DFT results

Task: estimate the B2GP-PLYP-D3(BJ)//ωB97X-D3(BJ) result for the gas-phase dissociative ionization e⁻ + HfCl2(NEt2) → HfCl(NEt2)⁺ (rearranged) + Cl + 2 e⁻ (remark: not checked against measurements).
Answer: thermodynamic energy threshold E_thr at 0 K 11.26 eV

Task: estimate the r2SCAN-D4//ωB97X-D3(BJ) result for the gas-phase dissociative ionization e⁻ + CF3C≡CH → CF3⁺ + C2H + 2 e⁻ (parent molecule: 3,3,3-trifluoropropyne).
Answer: thermodynamic energy threshold E_thr at 0 K 14.22 eV

Q: What does PBE0-D3(BJ)//ωB97X-D3(BJ) give for the gas-phase dissociative ionization e⁻ + Ru(chd)(CO)3 → Ru(chd)(CO)2 + CO⁺ + 2 e⁻ (chd: 1,3-cyclohexadiene) (remark: not checked against measurements)?
A: The thermodynamic energy threshold E_thr at 0 K is 15.79 eV.

Q: What does r2SCAN-D4//ωB97X-D3(BJ) give for the gas-phase dissociative electron attachment e⁻ + PdCp(OH) → PdCp + OH⁻ (remark: not checked against measurements; a ground state's spin is unsure; a structure keeps a stray imaginary mode)?
A: The thermodynamic energy threshold E_thr at 0 K is 1.45 eV.

Task: estimate the r2SCAN-D4//ωB97X-D3(BJ) result for the gas-phase reaction e + RhFCl₂ → RhCl₂ + F⁺ + 2e (remark: not checked against measurements).
Answer: thermodynamic energy threshold E_thr at 0 K 20.86 eV

Task: estimate the ωB97M-V//ωB97X-D3(BJ) result for the gas-phase electron-impact dissociative ionization PbS + e⁻ → S⁺ + Pb + 2e⁻ (remark: not checked against measurements; an atom's spin-orbit lowering may be too small).
Answer: thermodynamic energy threshold E_thr at 0 K 14.11 eV

Task: estimate the B2GP-PLYP-D3(BJ)//ωB97X-D3(BJ) result for electron-impact dissociative attachment of AlH(OH)₂ gas forming Al(OH)₂ and H⁻ (remark: not checked against measurements).
Answer: thermodynamic energy threshold E_thr at 0 K 3.07 eV

Task: estimate the ωB97M-V//ωB97X-D3(BJ) result for the gas-phase reaction e + NHF₂ → NF₂ + H⁺ + 2e (remark: not checked against measurements).
Answer: thermodynamic energy threshold E_thr at 0 K 16.55 eV

Q: What does B2GP-PLYP-D3(BJ)//ωB97X-D3(BJ) give for the gas-phase dissociative electron attachment e⁻ + EtNH2 → C2H5 + NH2⁻ (parent molecule: ethylamine) (remark: not checked against measurements)?
A: The thermodynamic energy threshold E_thr at 0 K is 2.84 eV.

Task: estimate the ωB97M-V//ωB97X-D3(BJ) result for the gas-phase reaction e + Si₂HCl₅ → SiHCl₂SiCl₂ + Cl⁺ + 2e (parent molecule: pentachlorodisilane) (remark: not checked against measurements).
Answer: thermodynamic energy threshold E_thr at 0 K 17.62 eV

Task: estimate the CCSD(T)//ωB97X-D3(BJ) result for the gas-phase reaction e + MoF₅Cl → MoF₄Cl + F⁺ + 2e (remark: not checked against measurements; some of this molecule's thresholds have a large triples correction).
Answer: thermodynamic energy threshold E_thr at 0 K 20.72 eV

Q: What does B2GP-PLYP-D3(BJ)//ωB97X-D3(BJ) give for the gas-phase ion-pair formation e⁻ + SnMe3(OiPr) → SnMe3⁻ + OiPr⁺ (rearranged) + e⁻ (remark: not checked against measurements)?
A: The thermodynamic energy threshold E_thr at 0 K is 7.66 eV.

Task: estimate the CCSD(T)//ωB97X-D3(BJ) result for the gas-phase dissociative electron attachment e⁻ + toluene → Ph + CH3⁻ (remark: not checked against measurements).
Answer: thermodynamic energy threshold E_thr at 0 K 4.33 eV

Q: What does ωB97M-V//ωB97X-D3(BJ) give for the gas-phase dissociative electron attachment e⁻ + Ni(MeCp)(allyl) → Ni(MeCp)⁻ + allyl (remark: not checked against measurements; a ground state's spin is unsure)?
A: The thermodynamic energy threshold E_thr at 0 K is 2.29 eV.

Q: What does CCSD(T)//ωB97X-D3(BJ) give for the reaction CoF₂(g) + e⁻ → CoF⁺(g) + F⁻(g) + e⁻ (remark: not checked against measurements)?
A: The thermodynamic energy threshold E_thr at 0 K is 10.76 eV.

Q: What does CCSD(T)//ωB97X-D3(BJ) give for the reaction TaCl₄I(g) + e⁻ → TaCl₄⁺(g) + I⁻(g) + e⁻ (remark: not checked against measurements)?
A: The thermodynamic energy threshold E_thr at 0 K is 6.30 eV.

Task: estimate the B2GP-PLYP-D3(BJ)//ωB97X-D3(BJ) result for the gas-phase dissociative electron attachment e⁻ + ZnMe2 → ZnMe⁻ + CH3 (remark: not checked against measurements).
Answer: thermodynamic energy threshold E_thr at 0 K 2.31 eV

Task: estimate the r2SCAN-D4//ωB97X-D3(BJ) result for GaCl(NC₄H₈)⁻ formation by electron attachment to gas-phase GaCl₂(NC₄H₈) with loss of a neutral chlorine atom (ligand: pyrrolidino) (remark: not checked against measurements).
Answer: thermodynamic energy threshold E_thr at 0 K 2.01 eV

Task: estimate the B2GP-PLYP-D3(BJ)//ωB97X-D3(BJ) result for the gas-phase dissociative electron attachment e⁻ + Si(vinyl)F3 → Si(vinyl)F2⁻ + F (remark: not checked against measurements).
Answer: thermodynamic energy threshold E_thr at 0 K 5.28 eV

Q: What does r2SCAN-D4//ωB97X-D3(BJ) give for the gas-phase dissociative electron attachment e⁻ + GeF(dmamp) → Ge(dmamp) + F⁻ (dmamp: 1-dimethylamino-2-methyl-2-propoxo) (remark: not checked against measurements)?
A: The thermodynamic energy threshold E_thr at 0 K is 2.41 eV.

Q: What does r2SCAN-D4//ωB97X-D3(BJ) give for the gas-phase dissociative ionization e⁻ + Ga(allyl)Me2 → Ga(allyl)Me⁺ + CH3 + 2 e⁻ (remark: not checked against measurements)?
A: The thermodynamic energy threshold E_thr at 0 K is 8.95 eV.

Task: estimate the ωB97M-V//ωB97X-D3(BJ) result for the gas-phase dissociative electron attachment e⁻ + BMe3(NCMe) → BMe2(NCMe) + CH3⁻ (NCMe: acetonitrile) (remark: not checked against measurements).
Answer: thermodynamic energy threshold E_thr at 0 K 2.63 eV

Task: estimate the B2GP-PLYP-D3(BJ)//ωB97X-D3(BJ) result for the gas-phase ion-pair formation e⁻ + WCl5(SMe2) → WCl5⁻ + Me2S⁺ + e⁻ (remark: not checked against measurements).
Answer: thermodynamic energy threshold E_thr at 0 K 6.38 eV

Q: What does CCSD(T)//ωB97X-D3(BJ) give for the gas-phase ion-pair process e⁻ + Ti(NH₂)₃ → Ti(NH₂)₂⁺ + NH₂⁻ + e⁻ (remark: not checked against measurements)?
A: The thermodynamic energy threshold E_thr at 0 K is 9.92 eV.